LaSbSe<sub>4</sub> (space group P2<sub>1</sub>/m, monoclinic) by r²SCAN+D4 => E<sub>f</sub> -1.04 eV per atom